compound & space group & system & theory & remark & result \\
\hline
TiTaN & P3m1 & Zr_{Ti} center, 25% Zr substitution & DFT-HSE06 & - & density of states within about 0.4 eV of the Fermi level 0.242 states/eV per atom \\
YPdAl & Pnma & Alᵢ⁰ center, calculated in a cell of 24 atoms & DFT-HSE06 & - & density of states within about 0.4 eV of the Fermi level 0.417 states/eV per atom \\
HfSnS₃Te & Cm & V_{S}⁰ center (site 6 of 6), calculated in a cell of 24 atoms & HSE06+D3(BJ) & - & density of states within about 0.4 eV of the Fermi level 0.222 states/eV per atom \\
Hf₂TaSn₂Se₁₀ & C2/m & V_{Se}⁰ center (next to 2 Hf and 1 Sn), calculated in a cell of 45 atoms & mBEEF & doubtful: the cells may differ in a second way, such as a distortion that only some of them made, so their differences needn't come from the stated change & density of states within about 0.4 eV of the Fermi level 0.205 states/eV per atom \\
NpFe₄Al₈ & I4/mmm & Si_{Al} center (14-fold site), 12.5% Si substitution & DFT (LDA) & doubtful & density of states within about 0.4 eV of the Fermi level 1.055 states/eV per atom; spin polarisation near the Fermi level -54.76 %; net spin moment of the cell 1.042 μB; largest spin moment on one atom 3.404 μB \\
D022 TaAl₃ & - & - & DFT-r2SCAN & - & density of states within about 0.4 eV of the Fermi level 0.164 states/eV per atom \\
MgZrPdCu & F4̄3m & - & DFT-r2SCAN & - & density of states within about 0.4 eV of the Fermi level 0.630 states/eV per atom \\
Ca₃MgPd₈ & P1 & - & DFT-PBEsol & - & density of states within about 0.4 eV of the Fermi level 0.538 states/eV per atom \\